First-principles data

According to scalar-relativistic r2SCAN, an isolated pair of neutral C and Ta atoms (lowest electronic state found, the interaction energy over the bare nuclei's repulsion) (remark: not checked against measurements) has a screening function χ at an internuclear separation of 0.2 Å of 0.222, a screening function χ at an internuclear separation of 0.25 Å of 0.169, a screening function χ at an internuclear separation of 0.3 Å of 0.132, a screening function χ at an internuclear separation of 0.35 Å of 0.104, a screening function χ at an internuclear separation of 0.4 Å of 0.0819 and a screening function χ at an internuclear separation of 0.45 Å of 0.0653.
At the scalar-relativistic r2SCAN level, the manganese–platinum neutral-atom pair in isolation (lowest state found, φ defined by V(r) = (Z_1Z_2e²/4πε_0r)φ(r)) (remark: not checked against measurements) shows a screening function χ at an internuclear separation of 0.7 Å of 0.0181, a screening function χ at an internuclear separation of 0.8 Å of 0.0117 and a screening function χ at an internuclear separation of 0.9 Å of 0.00774.
According to scalar-relativistic r2SCAN, an isolated pair of neutral N and Tc atoms (lowest electronic state found, the interaction energy over the bare nuclei's repulsion) (remark: not checked against measurements) has a screening function χ at an internuclear separation of 0.15 Å of 0.342, a screening function χ at an internuclear separation of 0.2 Å of 0.269, a screening function χ at an internuclear separation of 0.25 Å of 0.212, a screening function χ at an internuclear separation of 0.3 Å of 0.167, a screening function χ at an internuclear separation of 0.35 Å of 0.132 and a screening function χ at an internuclear separation of 0.4 Å of 0.106.
According to scalar-relativistic r2SCAN, the helium–sulfur neutral-atom pair in isolation (lowest state found, φ defined by V(r) = (Z_1Z_2e²/4πε_0r)φ(r)) (remark: not checked against measurements) has a screening function χ at an internuclear separation of 2 Å of 0.00244, a screening function χ at an internuclear separation of 2.2 Å of 0.00135, a screening function χ at an internuclear separation of 2.4 Å of 0.000731, a screening function χ at an internuclear separation of 2.6 Å of 0.000385 and a screening function χ at an internuclear separation of 2.8 Å of 0.000199.
According to scalar-relativistic r2SCAN, the barium–mercury neutral-atom pair in isolation (lowest state found, φ defined by V(r) = (Z_1Z_2e²/4πε_0r)φ(r)) (remark: not checked against measurements) has a screening function χ at an internuclear separation of 0.9 Å of 0.00813, a screening function χ at an internuclear separation of 1 Å of 0.00569, a screening function χ at an internuclear separation of 1.1 Å of 0.00400, a screening function χ at an internuclear separation of 1.2 Å of 0.00284, a screening function χ at an internuclear separation of 1.3 Å of 0.00204 and a screening function χ at an internuclear separation of 1.4 Å of 0.00148.
According to scalar-relativistic r2SCAN, an isolated pair of neutral S and Bi atoms (lowest electronic state found, the interaction energy over the bare nuclei's repulsion) (remark: not checked against measurements; lacks spin-orbit coupling, which matters here) has a screening function χ at an internuclear separation of 1.6 Å of 0.000969, a screening function χ at an internuclear separation of 1.8 Å of 0.000203, a screening function χ at an internuclear separation of 2 Å of -0.000191 and a screening function χ at an internuclear separation of 2.2 Å of -0.000361.
According to scalar-relativistic r2SCAN, the copper–antimony neutral-atom pair in isolation (lowest state found, φ defined by V(r) = (Z_1Z_2e²/4πε_0r)φ(r)) (remark: not checked against measurements) has a screening function χ at an internuclear separation of 0.7 Å of 0.0224, a screening function χ at an internuclear separation of 0.8 Å of 0.0157, a screening function χ at an internuclear separation of 0.9 Å of 0.0111, a screening function χ at an internuclear separation of 1 Å of 0.00760, a screening function χ at an internuclear separation of 1.1 Å of 0.00515 and a screening function χ at an internuclear separation of 1.2 Å of 0.00350.
According to scalar-relativistic r2SCAN, the carbon–argon neutral-atom pair in isolation (lowest state found, φ defined by V(r) = (Z_1Z_2e²/4πε_0r)φ(r)) (remark: not checked against measurements) has a screening function χ at an internuclear separation of 0.35 Å of 0.172, a screening function χ at an internuclear separation of 0.4 Å of 0.142, a screening function χ at an internuclear separation of 0.45 Å of 0.118, a screening function χ at an internuclear separation of 0.5 Å of 0.101, a screening function χ at an internuclear separation of 0.6 Å of 0.0765 and a screening function χ at an internuclear separation of 0.7 Å of 0.0555.
According to scalar-relativistic r2SCAN, an isolated pair of neutral F and Tl atoms (lowest electronic state found, the interaction energy over the bare nuclei's repulsion) (remark: not checked against measurements; lacks spin-orbit coupling, which matters here) has a screening function χ at an internuclear separation of 1.5 Å of 0.000387, a screening function χ at an internuclear separation of 1.6 Å of -0.000124 and a screening function χ at an internuclear separation of 1.8 Å of -0.000718.
According to scalar-relativistic r2SCAN, the zirconium–mercury neutral-atom pair in isolation (lowest state found, φ defined by V(r) = (Z_1Z_2e²/4πε_0r)φ(r)) (remark: not checked against measurements) has a screening function χ at an internuclear separation of 0.8 Å of 0.0123, a screening function χ at an internuclear separation of 0.9 Å of 0.00841 and a screening function χ at an internuclear separation of 1 Å of 0.00583.
According to scalar-relativistic r2SCAN, an isolated pair of neutral H and Rb atoms (lowest electronic state found, the interaction energy over the bare nuclei's repulsion) (remark: not checked against measurements) has a screening function χ at an internuclear separation of 2 Å of -0.00552.
According to scalar-relativistic r2SCAN, an isolated pair of neutral Ne and Rh atoms (lowest electronic state found, the interaction energy over the bare nuclei's repulsion) (remark: not checked against measurements) has a screening function χ at an internuclear separation of 1.1 Å of 0.00766, a screening function χ at an internuclear separation of 1.2 Å of 0.00531, a screening function χ at an internuclear separation of 1.3 Å of 0.00366, a screening function χ at an internuclear separation of 1.4 Å of 0.00250, a screening function χ at an internuclear separation of 1.5 Å of 0.00170 and a screening function χ at an internuclear separation of 1.6 Å of 0.00116.
According to scalar-relativistic r2SCAN, the silicon–bromine neutral-atom pair in isolation (lowest state found, φ defined by V(r) = (Z_1Z_2e²/4πε_0r)φ(r)) (remark: not checked against measurements) has a screening function χ at an internuclear separation of 1.8 Å of -0.000400 and a screening function χ at an internuclear separation of 2 Å of -0.000985.
At the scalar-relativistic r2SCAN level, the silver–hafnium neutral-atom pair in isolation (lowest state found, φ defined by V(r) = (Z_1Z_2e²/4πε_0r)φ(r)) (remark: not checked against measurements) shows a screening function χ at an internuclear separation of 0.4 Å of 0.0625, a screening function χ at an internuclear separation of 0.45 Å of 0.0487, a screening function χ at an internuclear separation of 0.5 Å of 0.0380, a screening function χ at an internuclear separation of 0.6 Å of 0.0244, a screening function χ at an internuclear separation of 0.7 Å of 0.0162 and a screening function χ at an internuclear separation of 0.8 Å of 0.0108.
According to scalar-relativistic r2SCAN, the manganese–rubidium neutral-atom pair in isolation (lowest state found, φ defined by V(r) = (Z_1Z_2e²/4πε_0r)φ(r)) (remark: not checked against measurements) has a screening function χ at an internuclear separation of 0.25 Å of 0.180, a screening function χ at an internuclear separation of 0.3 Å of 0.143, a screening function χ at an internuclear separation of 0.35 Å of 0.112, a screening function χ at an internuclear separation of 0.4 Å of 0.0877, a screening function χ at an internuclear separation of 0.45 Å of 0.0702 and a screening function χ at an internuclear separation of 0.5 Å of 0.0574.
According to scalar-relativistic r2SCAN, the helium–nitrogen neutral-atom pair in isolation (lowest state found, φ defined by V(r) = (Z_1Z_2e²/4πε_0r)φ(r)) (remark: not checked against measurements) has a screening function χ at an internuclear separation of 0.25 Å of 0.327, a screening function χ at an internuclear separation of 0.3 Å of 0.262, a screening function χ at an internuclear separation of 0.35 Å of 0.209, a screening function χ at an internuclear separation of 0.4 Å of 0.165, a screening function χ at an internuclear separation of 0.45 Å of 0.130 and a screening function χ at an internuclear separation of 0.5 Å of 0.102.